First-principles data

Within HSE06, a substitutional Al impurity at the Zr site adjacent to an O vacancy defect in monoclinic zirconium(IV) oxide (space group P21/c, monoclinic) (charge +2, spin 1/2, on the O site with 3 Zr at a mean 2.09 Å, about C1 symmetry, nucleus: Zr with 7 O at 2.04 to 2.30 Å, 4.35 Å from the atom with the most spin) is found to have a ⁹¹Zr quadrupole coupling constant C_Q of -25.4 MHz, an asymmetry of the EFG tensor of 0.34, a net unpaired spin inside the atomic Voronoi polyhedron of 0.004 electrons, a PAW-sphere s spin population of the atom of 0.001 electrons, a p-orbital spin population in the atom's PAW sphere of 0.001 electrons and an atomic d spin population ρ_d (PAW sphere) of 0.002 electrons.